Calculated properties

Task: estimate the DFT-PBEsol result for a (11-20)-oriented C2GaV surface (space group P63mc) (film thickness 6.6 Å).
Answer: mean nearest-neighbour (NN) spacing 1.889 Å, z_max − z_min of the slab's atomic positions 5.293 Å and shortest interatomic distance d_min 1.817 Å

Task: estimate the DFT-PBE result for a (1 1 0)-oriented tin(IV) sulfide surface (space group I-42d) (film thickness 8.7 Å).
Answer: mean nearest-neighbour (NN) spacing 2.362 Å, z_max − z_min of the slab's atomic positions 8.471 Å and shortest interatomic distance d_min 2.227 Å

Q: What does DFT-PBEsol give for the (100) surface of orthorhombic Cu2GeSe3 (space group Imm2) (4.0 Å film)?
A: The mean nearest-neighbour (NN) spacing is 2.317 Å, the z_max − z_min of the slab's atomic positions is 2.568 Å and the shortest interatomic distance d_min is 2.309 Å.

Task: estimate the DFT-PBEsol result for a (11-20)-oriented LiNbO3-type lithium tantalate surface (film thickness 5.1 Å).
Answer: mean nearest-neighbour (NN) spacing 1.866 Å, z_max − z_min of the slab's atomic positions 4.779 Å and shortest interatomic distance d_min 1.810 Å

Task: estimate the DFT-PBEsol result for a (11-20)-oriented ordered AlP0.5As0.5 surface (space group R3m) (film thickness 9.9 Å).
Answer: mean nearest-neighbour (NN) spacing 2.369 Å, z_max − z_min of the slab's atomic positions 8.492 Å and shortest interatomic distance d_min 2.319 Å

Task: estimate the DFT-PBEsol result for a (1 1 0)-oriented ordered Zr0.5Hf0.5N surface (space group P4/mmm) (film thickness 6.8 Å).
Answer: mean nearest-neighbour (NN) spacing 2.199 Å, z_max − z_min of the slab's atomic positions 4.752 Å and shortest interatomic distance d_min 2.119 Å

Q: What does DFT-PBEsol give for the (100) surface of ZrO2 (space group Pca21) (7.9 Å film) (remark: doubtful: the cells may differ in a second way, such as a distortion that only some of them made, so their differences needn't come from the stated change)?
A: The mean nearest-neighbour (NN) spacing is 2.013 Å and the shortest interatomic distance d_min is 2.007 Å.

Q: What does DFT-PBEsol give for a (1 0 0)-oriented barium zinc oxysulfide surface (space group Cmcm) (film thickness 5.9 Å)?
A: The mean nearest-neighbour (NN) spacing is 2.208 Å, the z_max − z_min of the slab's atomic positions is 4.347 Å and the shortest interatomic distance d_min is 1.829 Å.

Task: estimate the PBE+D3(BJ) result for a sheet of niobium diselenide (space group P63/mmc) (4L).
Answer: mean nearest-neighbour (NN) spacing 2.594 Å, z_max − z_min of the atomic positions 21.77 Å and average interlayer spacing 6.127 Å

Q: What does DFT-PBE give for the (11-20) surface of HfZrC2 (space group R-3m) (5.0 Å film)?
A: The mean nearest-neighbour (NN) spacing is 2.273 Å, the z_max − z_min of the slab's atomic positions is 3.197 Å and the shortest interatomic distance d_min is 2.241 Å.

Q: What does DFT-PBE give for a (1 1 0)-oriented GeSiTi surface (space group F222) (film thickness 6.4 Å)?
A: The mean nearest-neighbour (NN) spacing is 2.475 Å, the z_max − z_min of the slab's atomic positions is 6.005 Å and the shortest interatomic distance d_min is 2.425 Å.

Q: What does DFT-PBE give for a (0 0 1)-oriented FeGe2Mo surface (space group P21) (film thickness 9.8 Å)?
A: The mean nearest-neighbour (NN) spacing is 2.403 Å, the z_max − z_min of the slab's atomic positions is 9.612 Å and the shortest interatomic distance d_min is 2.260 Å.

Task: estimate the DFT-PBEsol result for a (100) film of HfO2 (about 7 Å thick, with Se for the outermost O).
Answer: mean nearest-neighbour (NN) spacing 2.175 Å, z_max − z_min of the atomic positions 7.790 Å and shortest interatomic distance between a substituted site and the remainder of the film 2.651 Å

Task: estimate the PBE+D3(BJ) result for a sheet of 1T-HfSe2 (space group P-3m1) (4 layers).
Answer: mean nearest-neighbour (NN) spacing 2.667 Å, z_max − z_min of the atomic positions 21.42 Å and average interlayer spacing 6.083 Å

Q: What does PBE+D3(BJ) give for a sheet of Sb4Se3Te3 (space group Pm) (1 layer)?
A: The mean nearest-neighbour (NN) spacing is 2.873 Å, the z_max − z_min of the atomic positions is 7.375 Å, the unit-cell parameter a is 4.119 Å and the lattice parameter b is 7.133 Å.

Task: estimate the r2SCAN+D3(BJ) result for a sheet of black arsenic (2L).
Answer: mean nearest-neighbour (NN) spacing 2.469 Å, z_max − z_min of the atomic positions 7.917 Å and average interlayer spacing 5.540 Å

Task: estimate the DFT-PBE result for a (11-20)-oriented hexagonal antiperovskite Ba3NSb surface (space group P63/mmc) (film thickness 7.6 Å).
Answer: mean nearest-neighbour (NN) spacing 2.819 Å, z_max − z_min of the slab's atomic positions 6.708 Å and shortest interatomic distance d_min 2.528 Å

Task: estimate the DFT-PBEsol result for a (11-20)-oriented ordered Cd0.5Hg0.5S surface (space group R3m) (film thickness 4.1 Å).
Answer: mean nearest-neighbour (NN) spacing 2.450 Å, z_max − z_min of the slab's atomic positions 2.495 Å and shortest interatomic distance d_min 2.445 Å

Task: estimate the DFT-PBE result for a (1 0 0)-oriented GeMoSi surface (space group Cmmm) (film thickness 4.6 Å).
Answer: mean nearest-neighbour (NN) spacing 2.571 Å, z_max − z_min of the slab's atomic positions 2.869 Å and shortest interatomic distance d_min 2.486 Å

Q: What does DFT-PBEsol give for a (1 0 0)-oriented ordered Hf0.5Zr0.5O2 surface (space group P21) (film thickness 10.1 Å)?
A: The mean nearest-neighbour (NN) spacing is 2.051 Å, the z_max − z_min of the slab's atomic positions is 9.250 Å and the shortest interatomic distance d_min is 1.957 Å.

Task: estimate the DFT-PBEsol result for a (10-10)-oriented hexagonal close-packed nickel surface (film thickness 4.2 Å).
Answer: mean nearest-neighbour (NN) spacing 2.384 Å, z_max − z_min of the slab's atomic positions 2.447 Å and shortest interatomic distance d_min 2.384 Å

Task: estimate the DFT-PBE result for a (1 0 0)-oriented AgAs2BaRh surface (space group I-4m2) (film thickness 8.9 Å).
Answer: mean nearest-neighbour (NN) spacing 2.655 Å, z_max − z_min of the slab's atomic positions 8.083 Å and shortest interatomic distance d_min 2.432 Å

Q: What does DFT-PBEsol give for a (1 1 0)-oriented rocksalt potassium fluoride surface (film thickness 20.6 Å)?
A: The mean nearest-neighbour (NN) spacing is 2.609 Å, the z_max − z_min of the slab's atomic positions is 18.60 Å and the shortest interatomic distance d_min is 2.546 Å.

Q: What does DFT-PBEsol give for the (010) surface of PdNiGe2 (space group Pmc21) (12.0 Å film)?
A: The mean nearest-neighbour (NN) spacing is 2.397 Å, the z_max − z_min of the slab's atomic positions is 10.75 Å and the shortest interatomic distance d_min is 2.343 Å.